* HfIr2W2Zr in No. 44: r2SCAN formation energy -0.5 eV/atom
* Au4BaLa in No. 119: SevenNet-l3i5 (machine-learned potential) formation energy -0.7 eV/atom
* AuGa2Sc3 in No. 123: HSE06 (remark: doubtful: it includes the strain energy of another functional's geometry) formation energy -0.7 eV/atom
* HfSe4Ti in No. 7: r2SCAN formation energy -1.2 eV/atom
* GaSb in No. 166: r2SCAN formation energy -0.1 eV/atom; vs expt.: GaSb (F-43m): formation enthalpy -41.8 kJ/mol (298 K)
* Ga2MgPd4Sc in No. 166: r2SCAN formation energy -0.8 eV/atom
* ScTiHf2Pd12 in I4/mmm: mBEEF formation energy -0.9 eV/atom
* Ba5S4Te in No. 87: r2SCAN formation energy -2.3 eV/atom